La5Pb3C in #193; DFT-r2SCAN; density 7.86 g/cm3; decomposition energy (negative if stable) 37 meV per atom; crystal binding energy relative to isolated atoms 4.67 eV/atom; D(EF) 0.74 per eV per atom
Sc2N in #166; DFT-r2SCAN; density 3.61 g/cm3; decomposition energy (negative if stable) 49 meV per atom; crystal binding energy relative to isolated atoms 5.69 eV/atom; D(EF) 0.74 per eV per atom
Ca3AgSn3 in #12; DFT-r2SCAN; density 4.95 g/cm3; decomposition energy (negative if stable) -2 meV per atom; crystal binding energy relative to isolated atoms 3.36 eV/atom; D(EF) 0.24 per eV per atom
InCr3Re2Se8 in #166; DFT-r2SCAN; density 6.90 g/cm3; decomposition energy (negative if stable) 396 meV per atom; crystal binding energy relative to isolated atoms 3.71 eV/atom
Li5Ca3Ag2 in #127; DFT-r2SCAN; density 2.47 g/cm3; decomposition energy (negative if stable) 24 meV per atom; crystal binding energy relative to isolated atoms 2.10 eV/atom; D(EF) 0.54 per eV per atom
Sc2RuCu in P4/mmm; DFT-r2SCAN; density 6.32 g/cm3; decomposition energy (negative if stable) -15 meV per atom; crystal binding energy relative to isolated atoms 5.04 eV/atom; D(EF) 0.60 per eV per atom
Ti2NbO in #65; DFT-r2SCAN; density 6.19 g/cm3; decomposition energy (negative if stable) 62 meV per atom; crystal binding energy relative to isolated atoms 6.07 eV/atom; D(EF) 0.45 per eV per atom
Na2CuIn3 in #8; DFT-r2SCAN; density 5.16 g/cm3; decomposition energy (negative if stable) 77 meV per atom; crystal binding energy relative to isolated atoms 2.34 eV/atom; D(EF) 0.30 per eV per atom
TiNiSi-type MnNiGe; DFT-r2SCAN; density 7.83 g/cm3; decomposition energy (negative if stable) 14 meV per atom; crystal binding energy relative to isolated atoms 4.24 eV/atom; D(EF) 0.45 per eV per atom
Ba3AlP3 in #64; r2SCAN+rVV10; density 4.17 g/cm3; decomposition energy (negative if stable) -35 meV per atom; crystal binding energy relative to isolated atoms 4.26 eV/atom
Hf4N in #64; r2SCAN+rVV10; density 13.21 g/cm3; decomposition energy (negative if stable) 4 meV per atom; crystal binding energy relative to isolated atoms 7.23 eV/atom; D(EF) 0.44 per eV per atom
Cs2NaAsBr6 in #225; r2SCAN+rVV10; density 4.22 g/cm3; decomposition energy (negative if stable) 25 meV per atom; crystal binding energy relative to isolated atoms 2.87 eV/atom
Sc2Mo in #11, NSP calculation; DFT-r2SCAN; density 4.98 g/cm3; crystal binding energy relative to isolated atoms 4.37 eV/atom; D(EF) 1.142 per eV per atom
Ta2Cr2C3 in #12; DFT-PBEsol; density 11.18 g/cm3; decomposition energy (negative if stable) 3 meV per atom; D(EF) 0.48 per eV per atom
ScInS3 in #36; r2SCAN+rVV10; density 3.65 g/cm3; decomposition energy (negative if stable) 52 meV per atom; crystal binding energy relative to isolated atoms 4.66 eV/atom
Al3VO6 in #146; r2SCAN+U; density 4.23 g/cm3; decomposition energy (negative if stable) 31 meV per atom
Co3B in #62; DFT-r2SCAN; density 8.43 g/cm3; decomposition energy (negative if stable) 36 meV per atom; crystal binding energy relative to isolated atoms 5.20 eV/atom; D(EF) 0.78 per eV per atom; vs lab value: density = 8.13 g/cm³ (orthorhombic, theoretical density)
Rh2TiSn in #139; DFT-r2SCAN; density 9.96 g/cm3; decomposition energy (negative if stable) -40 meV per atom; crystal binding energy relative to isolated atoms 5.49 eV/atom; D(EF) 0.38 per eV per atom
Li2MgF4 in #55; r2SCAN+rVV10; density 2.83 g/cm3; decomposition energy (negative if stable) 35 meV per atom; crystal binding energy relative to isolated atoms 4.68 eV/atom
Li3InGe in #160; r2SCAN+rVV10; density 4.06 g/cm3; decomposition energy (negative if stable) 63 meV per atom; crystal binding energy relative to isolated atoms 2.62 eV/atom; D(EF) 0.16 per eV per atom
KSrBAs2O8 in Cc; DFT-r2SCAN; density 3.54 g/cm3; decomposition energy (negative if stable) 5 meV per atom; crystal binding energy relative to isolated atoms 4.99 eV/atom
Pd3Ge4 in #166; DFT-PBEsol; density 8.44 g/cm3; decomposition energy (negative if stable) 107 meV per atom; D(EF) 0.37 per eV per atom
Ni8AlSi2 in R-3c; DFT-r2SCAN; density 7.73 g/cm3; decomposition energy (negative if stable) 51 meV per atom; crystal binding energy relative to isolated atoms 4.97 eV/atom; D(EF) 0.64 per eV per atom
Pd3Ag5 in Cmmm; r2SCAN+rVV10; density 11.14 g/cm3; decomposition energy (negative if stable) 5 meV per atom; crystal binding energy relative to isolated atoms 3.72 eV/atom; D(EF) 0.28 per eV per atom